At the DFT-HSE06 level, an N vacancy near the interface of Al2O3 on GaN(0001) (6.2 Å into the GaN from interface 2, the N face, (000-1), of GaN against Al2O3, total charge +1, reaction: the N vacancy + H2 → 2 H on its cations) (remark: one path at one site in one model; not checked against measurements) shows an E_a (forward) of 0.15 eV, an E_TS − E_FS of 2.04 eV and an energy change of the reaction (products minus reactants) of -1.89 eV.
At the RPBE level, a defect-free In-O bonding site near the interface of an a-SiO2 film on a-InGaZnO4 (model 2) (0.4 Å into the amorphous SiO2 from interface 1, total charge 0, reaction: In-O + HF → In-F + H-O) (remark: one path at one site in one model; the bonds that change differ from those named; no saddle lies above both ends; not checked against measurements) shows an E_a (forward) of 1.22 eV.
At the DFT-r2SCAN level, a Ga dangling bond (backed by three N) near the interface of SiO2 on the polar faces of GaN (0.7 Å into the GaN from interface 1, the Ga face, (0001), of GaN against SiO2, total charge 0, reaction: Ga-H + HF → Ga-F + H2) (remark: one path at one site in one model; the H2 is bound to the site; an end point may not be fully relaxed; more than one step, with one saddle converged; not checked against measurements) shows an E_a (forward) of 0.29 eV.
According to DFT-HSE06, an O vacancy near the interface of orthorhombic Hf0.5Zr0.5O2(100) on amorphous SiO2 (3.0 Å into the orthorhombic Hf0.5Zr0.5O2 from interface 1, total charge +1, reaction: H in the O vacancy → the vacancy + H on a nearby anion) (remark: one path at one site in one model; not checked against measurements) has an E_a (forward) of 2.93 eV, an E_TS − E_FS of 1.14 eV and an energy change of the reaction (products minus reactants) of 1.78 eV.
According to HISS, near-interfacial V_O in an amorphous HfO2/InGaZn4O7 bilayer, both layers amorphous (0.2 Å into the amorphous HfO2 from interface 1, total charge +1, reaction: H in the O vacancy → the vacancy + H on a nearby anion) (remark: one path at one site in one model; not checked against measurements) has an E_a (forward) of 2.49 eV.
At the r2SCAN+rVV10 level, an O vacancy near the interface of HfO2/SiO2 on Si(001) (0.3 Å into the Si from interface 1, the upper (001) face of Si against SiO2, total charge 0, reaction: Si-Si + HF → Si-F + H-Si) (remark: one path at one site in one model; not checked against measurements) shows an E_a (forward) of 1.18 eV, an E_TS − E_FS of 1.65 eV and an energy change of the reaction (products minus reactants) of -0.47 eV.
According to DFT-HSE06, Si dangling bond back-bonded to two N and one O near the Si2N2O/Si(001) interface (3.5 Å into the amorphous Si2N2O from interface 1, total charge 0, reaction: Si• + HF → Si-F + H) (remark: one path at one site in one model; the released atom ends up bonded, not free; an end point may not be fully relaxed; not checked against measurements) has an E_a (forward) of 0.98 eV, an E_TS − E_FS of 1.52 eV and an energy change of the reaction (products minus reactants) of -0.54 eV.
At the HISS level, a C dangling bond on a top-layer C_Si antisite back-bonded to three C atoms near the polar-face SiO2/4H-SiC interface (model 4) (0.9 Å into the 4H-SiC from interface 1, the Si face, (0001), of 4H-SiC against SiO2, total charge 0, reaction: among the atoms of C• + NH3, a step that breaks Si-N and forms C-N) (remark: one path at one site in one model; a more direct path may be much lower; not checked against measurements) shows an E_a (forward) of 1.04 eV.
At the HISS level, an N dangling bond (backed by two Si) near the interface of Si3N4 on Si(001) (0.0 Å into the Si from interface 2, total charge +1, reaction: among the atoms of N-H + H in a bond of the channel, a step that breaks Si-H and Si-H and forms Si-Si and N-H) (remark: one path at one site in one model; a more direct path may be much lower; the reactants have a lower arrangement; the same calculation in HSE06 missed its lab check) shows an E_a (forward) of 0.68 eV.
According to RPBE, an O vacancy near the interface of SiO2 on Si(001) (model 2) (0.3 Å into the amorphous SiO2 from interface 1, total charge 0, reaction: Si-Si + H2O → Si-OH + H-Si) (remark: one path at one site in one model; the bonds that change differ from those named; not checked against measurements) has an E_a (forward) of 0.27 eV, an E_TS − E_FS of 1.62 eV and an energy change of the reaction (products minus reactants) of -1.36 eV.
At the HISS level, a Si•(Si₂O) dangling bond near the SiO2/Si0.75Ge0.25(001) interface with the Si0.75Ge0.25 held to the Si in-plane lattice (0.7 Å into the Si0.75Ge0.25 from interface 2, total charge 0, reaction: Si-H + H′2 → Si-H′ + HH′) (remark: one path at one site in one model; the same calculation in HSE06 missed its lab check) shows an E_a (forward) of 1.66 eV.
According to DFT-HSE06, three-coordinated Ge defect (2 × Ge, 1 × O neighbors) near the interface of Ge(001) with Al2O3 (0.9 Å into the Ge from interface 1, the upper (001) face of Ge against Al2O3, total charge +1, reaction: Ge-H + H on an anion → bare Ge + H2) (remark: one path at one site in one model; the bonds that change differ from those named; not checked against measurements) has an E_a (forward) of 1.80 eV.
At the HSE06+D3(BJ) level, a regular Hf-O bond near the interface of amorphous HfO2 on monolayer WS2 (2.2 Å into the amorphous HfO2 from interface 1, total charge 0, reaction: Hf-O + H2 → Hf-H + H-O) (remark: one path at one site in one model; not checked against measurements) shows an E_a (forward) of 0.65 eV, an E_TS − E_FS of 0.23 eV and an energy change of the reaction (products minus reactants) of 0.42 eV.
At the RPBE level, three-coordinated Ge defect (2 × Ge, 1 × O neighbors) near the interface of Ge(001) with GeO2 (0.9 Å into the Ge from interface 1, total charge 0, reaction: Ge-H + H′2 → Ge-H′ + HH′) (remark: one path at one site in one model; an end point may not be fully relaxed; more than one step, with one saddle converged; not checked against measurements) shows an E_a (forward) of 2.29 eV.
According to DFT-r2SCAN, ordinary oxygen site in the vicinity of the interface of amorphous Al2O3 on amorphous InGaZn4O7 (2.1 Å into the amorphous Al2O3 from interface 2, total charge +1, reaction: O-H → H on another O, sought towards the channel's middle) (remark: one path at one site in one model; not checked against measurements) has an E_a (forward) of 0.15 eV.
At the DFT-HSE06 level, near-interfacial V_O in an amorphous Al2O3/In3GaZn2O8 bilayer, both layers amorphous (0.6 Å into the amorphous In3GaZn2O8 from interface 2, total charge 0, reaction: the O vacancy + H2 → 2 H on its cations) (remark: one path at one site in one model; an end point may not be fully relaxed; not checked against measurements) shows an E_a (forward) of 0.61 eV.
At the DFT-r2SCAN level, a germanium dangling bond with two Si back-bonds and one Ge back-bond near the SiO2/Si0.25Ge0.75(001) interface, Si0.25Ge0.75 relaxed (1.4 Å into the Si0.25Ge0.75 from interface 1, total charge +1, reaction: Ge-H + H in a bond of the channel → bare Ge + H2) (remark: one path at one site in one model; the reactants have a lower arrangement; the same calculation in HSE06 missed its lab check) shows an E_a (forward) of 0.77 eV and an energy change of the reaction (products minus reactants) of -0.11 eV.
According to DFT-r2SCAN, an O vacancy near the interface of amorphous HfO2 on amorphous InGaZnO4 (6.3 Å into the amorphous InGaZnO4 from interface 1, total charge +1, reaction: H in the O vacancy → the vacancy + H on a nearby anion) (remark: one path at one site in one model; not checked against measurements) has an E_a (forward) of 1.35 eV, an E_TS − E_FS of 1.56 eV and an energy change of the reaction (products minus reactants) of -0.21 eV.
According to HISS, a near-interface Ga dangling bond backed by three N, Si3N4 on the polar faces of Al0.25Ga0.75N (0.6 Å into the Al0.25Ga0.75N from interface 1, the metal face, (0001), of Al0.25Ga0.75N against Si3N4, total charge 0, reaction: Ga-H + HF → Ga-F + H2) (remark: one path at one site in one model; the bonds that change differ from those named; the start was held apart, and is no minimum; a doubtful saddle; no saddle lies above both ends; not checked against measurements) has an E_a (forward) of 0.00 eV.
At the DFT-HSE06 level, a Ga DB (As_2O back-bonded) near Al2O3/GaAs(001) with Ga termination (0.8 Å into the GaAs from interface 1, the upper cation-terminated (001) face of GaAs against Al2O3, total charge 0, reaction: Ga• + HF → Ga-F + H) (remark: one path at one site in one model; the released atom ends up bonded, not free; an end point may not be fully relaxed; not checked against measurements) shows an E_a (forward) of 0.05 eV, an E_TS − E_FS of 1.00 eV and an energy change of the reaction (products minus reactants) of -0.95 eV.
According to DFT-HSE06, ordinary oxygen site in the vicinity of the interface of amorphous Al2O3 on amorphous InGaZnO4 (3.8 Å into the amorphous InGaZnO4 from interface 1, total charge +1, reaction: O-H → H on another O, sought towards the channel's middle) (remark: one path at one site in one model; the reactants have a lower arrangement; not checked against measurements) has an E_a (forward) of 0.51 eV and an energy change of the reaction (products minus reactants) of -0.65 eV.
At the HISS level, a regular Si-O bond near the interface of SiO2 on Si0.5Ge0.5(001) strained to Si (0.6 Å into the Si0.5Ge0.5 from interface 1, total charge 0, reaction: Si-O + H2 → Si-H + H-O) (remark: one path at one site in one model; the reactants have a lower arrangement; not checked against measurements) shows an E_a (forward) of 2.42 eV and an energy change of the reaction (products minus reactants) of 1.56 eV.
According to HISS, near-interfacial V_O in an amorphous HfO2/In3GaZn2O8 bilayer, both layers amorphous (0.5 Å into the amorphous In3GaZn2O8 from interface 2, total charge +1, reaction: H in the O vacancy → the vacancy + H on a nearby anion) (remark: one path at one site in one model; not checked against measurements) has an E_a (forward) of 1.68 eV.
According to r2SCAN+rVV10, a gallium dangling bond back-bonded to three nitrogen atoms near the interface of HfO2 with the (0001) surface of GaN (0.7 Å into the GaN from interface 1, the Ga face, (0001), of GaN against HfO2, total charge 0, reaction: Ga• + H2 → Ga-H + H) (remark: one path at one site in one model; the released atom ends up bonded, not free; a doubtful saddle; no saddle lies above both ends; not checked against measurements) has an E_a (forward) of 0.81 eV.
According to RPBE, a regular Al-O bond near the interface of Al2O3 on As-terminated In0.5Ga0.5As(001) (1.0 Å into the amorphous Al2O3 from interface 1, the upper As-terminated (001) face of In0.5Ga0.5As against Al2O3, total charge 0, reaction: Al-O + H2 → Al-H + H-O) (remark: one path at one site in one model; the bonds that change differ from those named; not checked against measurements) has an E_a (forward) of 2.21 eV, an E_TS − E_FS of 0.33 eV and an energy change of the reaction (products minus reactants) of 1.88 eV.
At the DFT-HSE06 level, a regular In-O bond near the interface of amorphous Al2O3 on cubic bixbyite (Ia3̄) In2O3(001) (0.3 Å into the amorphous Al2O3 from interface 1, total charge 0, reaction: In-O + H2 → In-H + H-O) (remark: one path at one site in one model; the bonds that change differ from those named; not checked against measurements) shows an E_a (forward) of 0.22 eV.
At the DFT-r2SCAN level, the dangling orbital on indium coordinated by two P and one O in the vicinity of the interface that HfO2 forms with the In-terminated (001) surface of InP (0.9 Å into the InP from interface 2, the lower cation-terminated (001) face of InP against HfO2, total charge +1, reaction: In-H + H on an anion → bare In + H2) (remark: one path at one site in one model; the start is hardly a minimum; not checked against measurements) shows an E_a (forward) of 0.02 eV and an energy change of the reaction (products minus reactants) of -0.77 eV.
According to DFT-r2SCAN, near-interfacial V_O in an amorphous Al2O3/InGa3Zn2O8 bilayer, both layers amorphous (0.4 Å into the amorphous Al2O3 from interface 2, total charge +1, reaction: H in the O vacancy → the vacancy + H on a nearby anion) (remark: one path at one site in one model; not checked against measurements) has an E_a (forward) of 1.78 eV.
According to RPBE, the dangling orbital on indium coordinated by two P and one O in the vicinity of the interface that Al2O3 forms with the In-terminated (001) surface of InP (0.4 Å into the InP from interface 2, the lower cation-terminated (001) face of InP against Al2O3, total charge 0, reaction: In-H → bare In + H in a nearby bond) (remark: one path at one site in one model; the bonds that change differ from those named; not checked against measurements) has an E_a (forward) of 1.16 eV.
At the HISS level, O-vacancy defect near the interface between Al2O3 and Al0.25Ga0.75N(0001) (2.7 Å into the amorphous Al2O3 from interface 1, the Ga face, (0001), of Al0.25Ga0.75N against Al2O3, total charge +1, reaction: H in the O vacancy → the vacancy + H on a nearby anion) (remark: one path at one site in one model; not checked against measurements) shows an E_a (forward) of 2.59 eV, an E_TS − E_FS of 0.33 eV and an energy change of the reaction (products minus reactants) of 2.26 eV.
At the DFT-r2SCAN level, a near-interface Si dangling-bond defect (two Ge neighbors, one O neighbor) in HfO2/SiO2/strained Si0.75Ge0.25(001) (lattice-matched in plane to Si) (0.4 Å into the Si0.75Ge0.25 from interface 4, the lower (001) face of Si0.75Ge0.25 against SiO2, total charge 0, reaction: Si-H + NH3 → Si-NH2 + H2) (remark: one path at one site in one model; not checked against measurements) shows an E_a (forward) of 2.75 eV.
According to DFT-r2SCAN, an N dangling bond (backed by three Ga) near the interface of Al2SiO5 on GaN(0001) (1.1 Å into the GaN from interface 2, the N face, (000-1), of GaN against Al2SiO5, total charge +1, reaction: among the atoms of N-H + H on an anion, a step that breaks N-H, Al-O, O-H, O-Al, Al-O and Al-O and forms N-H, Al-O, O-Al, Al-O, O-Al and O-H) (remark: one path at one site in one model; a more direct path may be much lower; an end point may not be fully relaxed; more than one step, with one saddle converged; the path dips below its start; not checked against measurements) has an E_a (forward) of 0.49 eV.